Calculated properties

According to DD-r2SCANH with spin-orbit coupling, Na2S4SiZn (Pc, No. 7) has a DD-r2SCANH minimum direct gap minus fundamental gap of 0.14 eV.
At the DFT-r2SCAN level, EuNOY (P4/nmm, No. 129) shows a bulk modulus B0 of 131 GPa.
According to r2SCAN+D4, oxygen (Cmcm, No. 63) (NM calculation) has a D_calc of 2.24 g/cm^3. In the lab, O2 (γ, cubic, Pm-3n) shows a density of 1.32 g/cm³ (48 K, X-ray).
At the G0W0 with the Bethe-Salpeter equation (from r2SCAN) level, BCs3P2 (R-3m, No. 166) shows a theoretical optical energy gap from BSE on top of G0W0 of 2.61 eV, a lowest direct exciton energy (G0W0+BSE) of 2.68 eV and a theoretical exciton binding energy Eb accounted for in the optical band gap of 0.54 eV.
According to DFT-r2SCAN, LiMnP (Imma) has a maximum local moment m_max of 3.87 μB, a saturation magnetic polarisation Js of 0.00 T and an E(lowest non-FM order) − E(FM) of -452 meV per magnetic atom.
According to r2SCAN+U, KNiMnF6 (Imma) has a formation enthalpy of -2.69 eV atom⁻¹.
At the DFT-r2SCAN level, BaCr2Li2O8 (R-3, No. 148) shows a D_calc of 3.94 g/cm^3, a decomposition energy ΔEd (compound minus competing phases) of 20 meV atom⁻¹ and an E_coh of 5.01 eV atom⁻¹.
According to DFT-r2SCAN, Be2F8K3Na (P-3m1, No. 164) has a mean atomic volume of 13.7 Å3/atom.
According to DFT-r2SCAN, BaLaF5 (P4/mmm) has a mean atomic volume of 15.6 Å3/atom.
According to DFT-r2SCAN, CsReF5 (C2/m) has a maximum local moment m_max of 1.41 μB, a saturation magnetic polarisation Js of 0.00 T and an E(lowest non-FM order) − E(FM) of -62 meV per magnetic atom.
According to DFT-r2SCAN, AsRh5Ti (P4/mmm, No. 123) has a D_calc of 10.33 g/cm^3, an E_coh of 5.53 eV atom⁻¹ and a total DOS at the Fermi energy of 0.58 per eV per atom.
At the r2SCAN+rVV10 level, Cl2CrI2Rb2 (Cmce, No. 64) shows a formation enthalpy of -1.64 eV atom⁻¹.